Simulation summary

Within PET-OMat-S (machine-learned potential), a lead atom occupying a cadmium lattice site in L12 Pt₃Cd (1 in 8) is found to have a ΔE_sub of 0.44 eV. alpha-Sn [Fd-3m] was studied in PBEsol+D3(BJ) (remark: doubtful), where its DOS near E_F (about ±0.2 eV) equals 0.094 states/eV per atom. Within r2SCAN+D3(BJ), a 2D slab of I8 Pb3 Sn1 is found to have an electron affinity χ of 3.63 eV. the (001) Co1 Cu1 surface [P2/m] (12.1 Å film) was studied in PET-OMat-S (machine-learned potential), where its surface energy equals 1.75 J/m2. Within GGA-PBE, the (11-20) surface of CdCaAsCl [P-6m2] (7.0 Å film) is found to have a surface energy of 0.20 J/m2. the (112̄0) L11 PtCu surface (6.8 Å film) was studied in PET-OMAD-S (machine-learned potential), where its surface energy equals 2.15 J/m2. Within GGA-PBE, a gallium atom occupying an iron lattice site in Al9 Ba1 Fe2 [P6/mmm] (1 in 4) is found to have a unit-cell parameter a of 8.024 Å, a unit cell dimension c of 4.037 Å, a mean dopant–neighbour distance over the 9 closest atoms of 2.633 Å and a lattice volume change on a per-atom basis of 3.048 %. the (110) Al2 Cu1 Ni1 surface [P4/mmm] (6.2 Å film) was studied in GGA-PBE, where its surface energy equals 1.27 J/m2. Within GGA-PBEsol, the (101̄0) alpha-aluminium fluoride surface (7.1 Å film) is found to have an ionization potential (IP) of 9.75 eV. A bismuth atom occupying a molybdenum lattice site (site 2 of 2) in Mo3 N4 Ti1 [P6̄m2] (1 in 12) was studied in GGA-PBE (remark: doubtful: it includes the strain energy of another functional's geometry), where its ΔE_sub equals 5.65 eV. the (112̄0) Al1 O6 Sc1 Y2 surface [P6̄m2] (3.5 Å film) was studied in GGA-PBE, where its surface energy equals 0.89 J/m2. As1 In3 P2 [P3̄m1] was studied in r2SCAN meta-GGA, where its unit-cell parameter a equals 3.919 Å and its unit cell dimension c equals 9.693 Å. Within DFT-LDA, the (010) surface of In4Sn [C2/m] (5.3 Å film) (remark: doubtful: it includes the strain energy of another functional's geometry) is found to have a surface energy of 0.58 J/m2. A neutral Se vacancy (next to 3 Cd and 1 Zn) in ZnCd2Se2Te [P3m1] (24-atom cell, from the pure elements) was studied in r2SCAN meta-GGA (remark: doubtful), where its defect formation enthalpy ΔH_f equals 3.22 eV. Within GGA-PBEsol, a neutral rubidium vacancy defect in Ag1 Cl6 Mo1 Rb2 [Fm3̄m] (30-atom cell) is found to have a maximum local spin moment of 2.227 μ_B. An arsenic atom occupying a germanium lattice site (5-fold site) in Ge3 Ir1 La1 [I4mm] (1 in 15) was studied in r2SCAN+SOC (remark: doubtful: it includes the strain energy of another functional's geometry), where its ΔE_sub equals -0.27 eV. An antimony atom occupying a silicon lattice site (site 4 of 4) in C8 Si5 Zr3 [P4̄] (1 in 10) was studied in PET-OMat-S+D3(BJ) (machine-learned potential), where its ΔE_sub equals 1.87 eV. Within PBE+D3(BJ), S4 Ti1 Zr1 [P3̄m1] (under +1% of biaxial strain in the (0001) plane) is found to have a unit-cell parameter a of 3.543 Å and a unit cell dimension c of 11.18 Å. Within GGA-PBEsol, a neutral antimony antisite on the nickel site in Ni1 Sb1 Se4 [P2/m] (24-atom cell) is found to have a DOS near E_F (about ±0.4 eV) of 0.491 states/eV per atom. P substituting for S (4-fold site) in Co9S8 [I4/mmm] (1 in 16) was studied in GGA-PBE, where its ΔE_sub equals 0.43 eV. Mn substituting for Ni (site 1 of 2) in CoNi3Si8 [Pmmm] (1 in 6) was studied in GGA-PBE, where its ΔE_sub equals 0.34 eV. La1 Ni2 Si2 [I4/mmm] was studied in GGA-PBEsol, where its unit-cell parameter a equals 4.076 Å, its unit cell dimension c equals 9.552 Å, its density equals 6.539 g/cm^3, its ⟨d_NN⟩ equals 2.487 Å and its shortest interatomic distance equals 2.324 Å. In the lab, it shows a = 4.111, c = 9.69 Å (BaAl4 type). Within r2SCAN meta-GGA, the (101̄0) Co1 Rh1 surface [R3̄m] (5.3 Å film) is found to have a vacuum work function of 4.61 eV. A neutral chlorine vacancy defect in matlockite-type yttrium oxychloride (24-atom cell) was studied in GGA-PBE, where its maximum local spin moment equals 0.071 μ_B.